| Compound | Symmetry | System | experimental value | Functional | Result |
|---|---|---|---|---|---|
| Se2 Si1 | I-42d, no. 122 | on the lattice of SiS2 | - | DFT-PBEsol | minimum optical phonon frequency ω_min at the Γ point (imaginary modes negative) 84.69 cm^-1 |
| Rh1 Y2 Zn1 | P4/mmm, no. 123 | -1.5% biaxial strain in the (001) plane | - | DFT-PBE | minimum optical phonon frequency ω_min at the Γ point (imaginary modes negative) 94.83 cm^-1 |
| B1 P1 | P-6m2, no. 187 | +1% biaxial strain in the (0001) plane | - | rev-vdW-DF2 | minimum optical phonon frequency ω_min at the Γ point (imaginary modes negative) 40.33 cm^-1 |
| Co5 Ru3 Si8 | Cm, no. 8 | - | - | MACE-MPA-0 (machine-learned potential) | minimum optical phonon frequency ω_min at the Γ point (imaginary modes negative) 103.7 cm^-1 |
| Cu1 Lu1 S1 Se1 | I41md, no. 109 | - | - | PET-MAD-S 1.6 (machine-learned potential) | minimum optical phonon frequency ω_min at the Γ point (imaginary modes negative) -107.6 cm^-1 |
| C1 Mo1 N1 Nb1 | P3m1, no. 156 | - | - | PET-OMAD-S (machine-learned potential) | minimum optical phonon frequency ω_min at the Γ point (imaginary modes negative) 209.3 cm^-1 |
| Cd2SSe | P3m1 | -4.5% biaxial strain in the (0001) plane, other dimensions held | - | Stillinger-Weber (force field) | minimum optical phonon frequency ω_min at the Γ point (imaginary modes negative) 87.12 cm^-1 |
| BaTiO3 | Amm2 | - | refractive index = 2.395 (orthorhombic, at 589 nm, least principal value); BaTiO3 (P4mm): electronic permittivity = 5.8 (square of refractive index) | DFT-PBEsol | minimum optical phonon frequency ω_min at the Γ point (imaginary modes negative) -76.78 cm^-1; average high-frequency dielectric constant 6.032; polarization-averaged long-wavelength refractive index 2.456 |
| Cl2 O1 Ru1 | - | isolated sheet, +2% biaxial strain in its plane | - | DFT-PBE | minimum optical phonon frequency ω_min at the Γ point (imaginary modes negative) 129.0 cm^-1 |
| Al1 O2 Tl1 | Fd-3m, no. 227 | - | - | DFT-PBEsol | minimum optical phonon frequency ω_min at the Γ point (imaginary modes negative) -181.7 cm^-1; average high-frequency dielectric constant 5.415 |
| cubic BaSnO3 | Pm-3m, no. 221 | - | - | DFT-PBE | minimum optical phonon frequency ω_min at the Γ point (imaginary modes negative) 119.3 cm^-1 |
| ordered CaZr0.5Ti0.5O2S | I4mm, no. 107 | - | - | DFT (LDA) | minimum optical phonon frequency ω_min at the Γ point (imaginary modes negative) 151.2 cm^-1; average high-frequency dielectric constant 5.593 |
| ordered Cd0.5Hg0.5Te | P3m1, no. 156 | at 1 GPa | - | Stillinger-Weber (force field) | minimum optical phonon frequency ω_min at the Γ point (imaginary modes negative) 45.46 cm^-1 |
| Ag1 Cl2 K1 | P4/mmm, no. 123 | - | - | DFT-PBEsol | minimum optical phonon frequency ω_min at the Γ point (imaginary modes negative) -48.71 cm^-1 |
| Cu1 Rb1 Se1 | F-43m, no. 216 | - | - | DFT-r2SCAN | minimum optical phonon frequency ω_min at the Γ point (imaginary modes negative) -69.49 cm^-1 |
| In2SeS | P-6m2 | - | - | r²SCAN+rVV10 | minimum optical phonon frequency ω_min at the Γ point (imaginary modes negative) 19.27 cm^-1 |
| ordered YIn0.5Ga0.5O3 | P-6m2, no. 187 | - | - | MACE-MPA-0 (machine-learned potential) | minimum optical phonon frequency ω_min at the Γ point (imaginary modes negative) 42.40 cm^-1 |
| Ge1 Si2 | P-3m1, no. 164 | +3.6% biaxial strain in the (0001) plane | - | GFN1-xTB (tight binding) | minimum optical phonon frequency ω_min at the Γ point (imaginary modes negative) 62.69 cm^-1 |
| Na1 Pb1 | P4/mmm, no. 123 | - | - | DFT-PBEsol | minimum optical phonon frequency ω_min at the Γ point (imaginary modes negative) 102.3 cm^-1 |
| ordered Mg0.5Zn0.5S0.5Se0.5 | R3m, no. 160 | on the lattice of CdZnSSe | - | DFT-PBEsol | minimum optical phonon frequency ω_min at the Γ point (imaginary modes negative) 71.83 cm^-1 |
| Hg1 Pb4 Rh1 | I422, no. 97 | - | - | PET-OMAD-S (machine-learned potential) | minimum optical phonon frequency ω_min at the Γ point (imaginary modes negative) 17.68 cm^-1 |
| C2 Ge1 Pb3 | Cmc21, no. 36 | - | - | PET-OMAD-S (machine-learned potential) | minimum optical phonon frequency ω_min at the Γ point (imaginary modes negative) -26.36 cm^-1 |
| Br1 Gd1 O1 | P4/nmm, no. 129 | -1% biaxial strain in the (001) plane | - | SevenNet-l3i5+D3(BJ) (machine-learned potential) | minimum optical phonon frequency ω_min at the Γ point (imaginary modes negative) 72.20 cm^-1 |
| H2 La1 | Fm-3m, no. 225 | on the lattice of LuH2 | - | DFT-PBEsol | minimum optical phonon frequency ω_min at the Γ point (imaginary modes negative) 1238 cm^-1 |